Simulation summary

r²SCAN+rVV10 run on Cu1 Mo2 Nb1 S6 (space group No. 62) finished: total magnetic moment per atom = 0.00 Bohr magnetons per atom
r²SCAN run on Ru4 Si3 Zn2 (space group No. 166) finished: total magnetic moment per atom = 0.00 Bohr magnetons per atom
GGA-PBEsol run on Ca1 Ge1 Zn1 (space group No. 194) finished: total magnetic moment per atom = 0.00 Bohr magnetons per atom
r²SCAN run on B2 Ni3 Y1 (space group No. 191) finished: total magnetic moment per atom = 0.00 Bohr magnetons per atom
r²SCAN+rVV10 run on Rb2Ge2Se5 (space group R3) finished: total magnetic moment per atom = 0.00 Bohr magnetons per atom
HSE06+D3 run on YInSe2 (space group R-3m) finished: total magnetic moment per atom = 0.00 Bohr magnetons per atom
r²SCAN run on Ba2 Cu1 O6 Ru1 (space group No. 123) finished: total magnetic moment per atom = 0.00 Bohr magnetons per atom
r²SCAN run on C2 Hg2 Ta3 (space group No. 166) finished: total magnetic moment per atom = 0.00 Bohr magnetons per atom
HSE run on O6 Te1 W1 (space group No. 148) finished: total magnetic moment per atom = 0.00 Bohr magnetons per atom
r²SCAN+U run on Zn2Mn3O8 (space group P4332) finished: total magnetic moment per atom = 0.69 Bohr magnetons per atom
HSE run on chalcopyrite AgAlS2 finished: total magnetic moment per atom = 0.00 Bohr magnetons per atom
r²SCAN+rVV10 run on Be1 Cl5 Tl3 (space group No. 140) finished: total magnetic moment per atom = 0.00 Bohr magnetons per atom
r²SCAN run on Hf2 N2 Sc1 (space group No. 71) finished: total magnetic moment per atom = 0.00 Bohr magnetons per atom
r²SCAN run on C1 S2 Zr2 (space group No. 164) finished: total magnetic moment per atom = 0.00 Bohr magnetons per atom
r²SCAN+rVV10 run on As1 Ba2 K1 O1 (space group No. 62) finished: total magnetic moment per atom = 0.00 Bohr magnetons per atom
r²SCAN run on As1 O1 Tb1 Zn1 (space group No. 129) (remark: 4f moments left out) finished: total magnetic moment per atom = 0.00 Bohr magnetons per atom